Q: What does DFT-HSE06 give for the neutral point defect V_C (site 1 of 2) in Al₃C₃Hf₄Ta₂ [C2/c] (24-atom supercell)?
A: The DOS near E_F (about ±0.4 eV) is 0.348 states/eV per atom.